Compound  Symmetry  Theory  Mean distance from Pb to its 6 nearest neighbours [Å]
Pb2Zr3O8  C2/m  hybrid DFT (HSE06)  2.743